Simulation summary

Compound  Space group  System  Method  Result
trigonal Mg₆Ni₃Fe₂O₁₂  P-3m1  -  r²SCAN+U  formation energy -2.3 eV atom⁻¹
triclinic Mg₃WP₄  P1  -  r²SCAN+rVV10  calculated energy gap 0.0 eV
rhombohedral Ca₃AgRuO₆  R-3c  -  r2SCAN meta-GGA  atomic volume 13 Å³ per atom
orthorhombic RbTiCdAs₂  Cmme  NSP calculation  r2SCAN meta-GGA  formation energy -0.7 eV atom⁻¹